| Formula | Symmetry | Method | Largest spin moment on one atom [μB] |
|---|---|---|---|
| Na2B2MnO6 | R-3 | PBE+U | 3.200 |